According to r2SCAN, the (011) face of Rb3PO4 in Pnma, No. 62 (terminated by Rb over Rb and O, from the bulk band edges) has an electron affinity (EA) of -0.62 eV.
According to r2SCAN, the (10-116) face of ordered ZnSe0.25S0.75 in R3m, No. 160 (terminated by Zn4SeS3 over Zn4SeS3, from the bulk band edges) has an electron affinity (EA) of 3.79 eV.
At the r2SCAN level, the (001) face of Lu2ZnO4 in C2/m, No. 12 (terminated by O over Lu, from the bulk band edges) shows an electron affinity (EA) of 3.15 eV.
According to r2SCAN, the (110) surface of Sr2CuF6 in Cmce (ending in half a plane of F over Sr, from the bulk band edges) has an electron affinity (EA) of 3.68 eV.